Computed values

[RPBE] Pt8Cu3Ag5 (R-3m, #166), reactions: oxygen reduction, pH: 0: limiting potential of oxygen's reduction to water in RPBE = 0.52 V